First-principles data

When HfO2 (Pbcn, SG 60) with gallium at 18.8% of cation sites, charge neutrality being kept by oxygen vacancies at 4.69% of oxygen sites (no applied stress, one SQS realization with cell contents Hf26Ga6O61) is calculated with r2SCAN+rVV10, the mean net Bader charge of Ga is 1.99 e, the mean net Bader charge of Hf is 2.73 e and the mean net Bader charge of O is -1.36 e.

We ran r2SCAN-D4//ωB97X-D3(BJ) on gas-phase silyl group transfer between TiI4 and SiHCl3 producing Ti(SiCl3)I3 and HI (remark: not checked against measurements) and found that its enthalpy of the singlet transition state relative to the separated reactants at 298 K is 196.2 kJ mol⁻¹.

When Mg-for-Al substitution at the Σ5 (310)[001] symmetric tilt grain boundary in NiAl of CsCl type (one solute per 0.78 nm² of boundary area) is calculated with PBEsol (remark: not checked against measurements), the energy change on moving the solute from a substitutional site in bulk NiAl to the most stable segregation site is -0.36 eV.

When Zr6PtSb2 (P-62m) (structure optimized with r2SCAN) is calculated with LAK + Boltzmann transport with a constant relaxation time (remark: the same calculation in r2SCAN missed its lab check on Hall coefficients for a constant mean free path; so anisotropic that a polycrystal's value can lie far from the mean), the weak-field ordinary Hall coefficient at 295 K with the magnetic field along the a axis is -0.456 ×10⁻¹⁰ m³/C, the weak-field ordinary Hall constant at 295 K for a c-axis field (positive if hole-like) is 22.0 ×10⁻¹⁰ m³/C and the ordinary Hall effect (OHE) coefficient averaged over orientations at 295 K (weak field, negative for electrons) is 7.03 ×10⁻¹⁰ m³/C.

We ran r2SCAN on silicon in place of an tantalum atom in amorphous Ta50N32O18 (averaged over sites) (remark: not checked against measurements; a learned potential made the glass; some hops don't start from their lowest state; sites were chosen for an easy hop of the host's atom) and found that its barrier to jump into a neighbouring Ta vacancy is 1.41 eV.

When the reaction [C5H7O2]* + Mo(CO)6 → [C5H7O2]Mo(CO)5* + CO at a full inhibitor layer of acetylacetone (enol) (bound by Hacac + NH2* → C5H7O2* + NH3; 3.4 per nm²), less one molecule per cell, on amorphous Si3N4 surface with 4.3 NH2 nm⁻² and 4.3 NH nm⁻² (in-plane cell area 1.16 nm², pressure of the gas 10 Pa) is calculated with transition-state theory on optB88-vdW//r2SCAN+rVV10 (remark: not checked against measurements; an unconfirmed saddle; its edge-sharing tetrahedra may be unusually reactive; one patch of a glass that a learned potential made; the slab has a lower form; with estimated vibrations), the log10 of net reaction events per site per second at 150 °C, disregarding competing reactions is -5.0, the log10 of net reaction events per site per second at 250 °C, disregarding competing reactions is -4.0 and the log10 of net reaction events per site per second at 350 °C, disregarding competing reactions is -3.4.

When an In atom dissolved interstitially in amorphous Al3O3N (mean over the most stable site of each cell) is calculated with HSE06 on r2SCAN geometries (remark: not checked against measurements; a learned potential made the glass; charge or spin leaves the guest in some cells; an electronic state is unsure), the (1+/0) donor level above the valence band is 4.39 eV.

We ran ωB97M-V/C-PCM//B3LYP-D4 with no outer waters and a literature proton hydration energy on the aqueous half-reaction [VO2Cl2]⁻ + H2O + e⁻ ⇌ [VOCl2(OH)2]²⁻ (remark: the same calculation in ωB97M-V/SMD missed its lab check) and found that its standard potential E° vs. SHE is 0.39 V.

When Ir(CH2CHCH2)(CO) adsorbed on the Ir(111) surface is calculated with RPBE//rev-vdW-DF2 (remark: the same calculation in rev-vdW-DF2 missed its lab check), the formation energy relative to Ir(s), CH4(g), H2O(g) and H2(g) is 4.77 eV.

We ran PBE0-D3(BJ) on the gas-phase reaction CuCl(py) → CuCl + pyridine (py: pyridine) (remark: this method missed its lab check) and found that its bond dissociation energy at 298 K (as an enthalpy) is 185.3 kJ mol⁻¹ and its ΔrS(298 K, 1 bar) is 151 J/(mol K).

When an O atom (neighbours In at 2.14 Å (which has 6 O), In at 2.17 Å (6 O), In at 2.21 Å (5 O), In at 2.22 Å (5 O); 3.46 Å from the defect) at an O vacancy holding one H (charge +1; as H on metal; the missing O was bonded to 4 In; nearest metals In at 2.2 Å, In at 2.3 Å, In at 2.4 Å, In at 2.5 Å and In at 3.7 Å) in amorphous In-Ga oxide (In:Ga = 1:1) is calculated with r2SCAN ΔSCF (remark: not checked against measurements; a learned potential made the glass; without the cell's charged background, about 0.2 eV higher per unit of positive charge), the ΔEB(O 1s) with respect to the pristine-film O average is 0.15 eV.

When a pair of neutral Ar and Hf atoms in vacuum (lowest electronic state found, unrestricted calculation) is calculated with scalar-relativistic PBE0 (remark: unlike r2SCAN's), the difference between the numbers of majority- and minority-spin electrons at 0.4 Å is 0.00, the difference between the numbers of majority- and minority-spin electrons at 1 Å is 0.00, the difference between the numbers of majority- and minority-spin electrons at 1.1 Å is 2, the difference between the numbers of majority- and minority-spin electrons at 1.2 Å is 2, the difference between the numbers of majority- and minority-spin electrons at 1.3 Å is 2 and the difference between the numbers of majority- and minority-spin electrons at 1.4 Å is 2.